DFT results

bilayer of GaSe-type Ga2SSe (S-Ga-Ga-Se from the bottom) on H-MoTe2 in AbA BaaB stacking, sites labeled bottom to top, uppercase for anions and lowercase for cations, strained to the same lattice parameter / r²SCAN+rVV10 (remark: not checked against measurements) / valence band maximum relative to the vacuum above (at K): -4.926 eV / share of the valence band maximum on layer 1 from the bottom: 100 % / share of the valence band maximum on layer 2 from the bottom: 0.00 % / conduction band minimum relative to the vacuum above (at K): -3.881 eV / share of the conduction band minimum on layer 1 from the bottom: 100 % / share of the conduction band minimum on layer 2 from the bottom: 0.00 %
AlN(10-10), with one NH2 on each top Al and one H on each top N, band of the symmetric N-H stretch of NH2 bonded to Hf (2 modes per cell) at the reacting site before the step N-H* + N-Hf(NH2)3* → (N)2Hf(NH2)2* + NH3 (earlier: HfCl4 binds at N-H and loses Cl as HCl, then NH3 replaces the grafted group's Cl with NH2, releasing HCl (three times)), 0.9 nm² cell / PBEsol (remark: not checked against measurements; another conformer than in r2SCAN+rVV10) / infrared intensity (per cell, field normal to the surface): 4.2 km/mol
non-crystalline In-Ga oxide of metal composition In:Ga = 1:5, O atom (bonded to 2 In and 1 Ga; 3.96 Å from the defect) at interstitial H (charge -1; as H on metal; nearest metals Ga at 1.5 Å, Ga at 2.7 Å, Ga at 2.8 Å, Ga at 2.9 Å and Ga at 3.1 Å) / r²SCAN (remark: such values missed their lab check; a learned potential made the glass; usually not the lowest form at this charge) / quadrupole coupling C_Q of ¹⁷O: -3.78 MHz / field-gradient asymmetry η: 0.30
a bilayer of PtSSe (Se-Pt-S from the bottom) on SnS2 in AbC BcA stacking, sites lettered from the bottom, anions in capitals, strained to a common lattice / LDA (remark: not checked against measurements) / valence band maximum relative to the vacuum above: -6.475 eV / conduction band minimum relative to the vacuum above: -6.020 eV
clean TiN(100), surface N atom (bonded to 5 Ti, and to C of the adsorbate; 0.1 Å below the adsorbate-free surface's top heavy atom) beside intact adsorbed CF, 0.86 nm⁻² coverage / PBEsol ΔSCF on r²SCAN+rVV10 geometries (remark: its lab check passed, but had no case like this; at best metastable, as a reacted form is lower) / core-level N 1s binding energy (from the Fermi level, calibrated to one measured line): 398.18 eV / core-level N 1s binding-energy shift (relative to the substrate's own line): 0.75 eV
non-crystalline Ga-Zn oxide of metal composition Ga:Zn = 5:1, 102 O atoms, pristine, quenched model 8 / r²SCAN (remark: such values missed their lab check; a learned potential made the glass) / mean size of the quadrupole coupling C_Q of ¹⁷O (over all): 4.83 MHz / mean size of the quadrupole coupling C_Q of ¹⁷O (over the 84 bonded to 3 metals): 5.21 MHz / mean size of the quadrupole coupling C_Q of ¹⁷O (over the 16 bonded to 4 metals): 2.81 MHz
OH adsorbed on InP(100)-(2×2), ending in P dimers with one H each, coverage 0.72 per nm², intact / r²SCAN+rVV10 (remark: a bond of the surface opens) / shortest bond from adsorbate O to surface In: 2.20 Å / largest change in O-H bond length on adsorption: 0.008 Å
otherwise H-covered Ge(001)-2×1, reaction SiH2CH3* + H* → SiH2* + CH4(g) (elimination from an adsorbed fragment; the group's CH3 leaves with the other site's H) at neighbouring atoms of two dimers in one row (Ge-SiH2CH3 and Ge-H), 2.56 nm² cell / r²SCAN+rVV10 (remark: a state with two lone dangling bonds may have a lower, spin-polarized form; its electronic state is in doubt; other bonds change too; the path's product lies well above the lowest) / zero-point correction to the reaction energy (to the separated products): 0.03 eV